formula  space group  functional  mean nearest-neighbour (NN) distance of lead for a coordination number of 4 [Å]
Pb2Mg2PAs3  C2, monoclinic  DFT-r2SCAN  2.691